[DFT-PBE] hexagonal Sn4Ga2Mn6Mg (P6/mmm, #191): magnetization M = 1.13 μ_B/atom
[DFT-PBEsol] monoclinic Ni5Fe2 (C2/m, #12): magnetization M = 1.17 μ_B/atom
[DFT-PBEsol] SnVS4, isolated sheet, in-plane strain: +1.5%, biaxial: magnetization M = 0.11 μ_B/atom
[DFT-PBEsol] iron(II) iodide, isolated sheet, +2% uniaxial strain along the shortest lattice vector: magnetization M = 1.33 μ_B/atom